Computed values

compound	method	remark	E_a for hopping along the fast-diffusion direction [eV]	E_a (exchange mechanism, adatom with surface atom) [eV]
single Cu adatom on a monolayer of Cu adopting the in-plane lattice of W(110)	RPBE	not checked against measurements; the added element's arrangement is assumed	0.258	0.294